Calculated properties

ZrO₂(1̄11) (monoclinic, clean surface), surface Zr atom (bonded to 5 O, and to O of the adsorbate; 1.0 Å below the adsorbate-free surface's top heavy atom) beside intact adsorbed acetone, at a coverage of 0.75/nm² by HSE06 ΔSCF on r2SCAN+rVV10 geometries (remark: its lab check passed, but had no case like this; its calibration, in a metal, may not carry over; a bond of the surface opens; less sure for a transition metal in a compound) -> Zr 3d5/2 core ionization energy (relative to the vacuum level of the surface with no adsorbate, calibrated using one experimental peak) 186.49 eV